Q: What does vdW-DF-cx give for a slab cut parallel to the (110) plane of boron phosphide (BP) (≈10-Å-thick layer)?
A: The IP is 5.52 eV.

Task: estimate the optB86b-vdW result for Cu2SrSb2 (space group P4/nmm).
Answer: DOS within ~0.2 eV of EF 0.326 states/eV per atom

Q: What does DFT (PBE) give for a neutral gallium antisite on the tellurium site (GaTe) in GaSrLi3Te4 (space group P-43m) (simulation box of 36 atoms) (remark: doubtful)?
A: The net μ_spin per cell is 0.488 μ_B and the highest spin magnetic moment among all atomic sites is 0.024 μ_B.

Q: What does DFT (PBE) give for SnPb2S2Se (space group I4mm)?
A: The computed bandgap energy is 0.63 eV.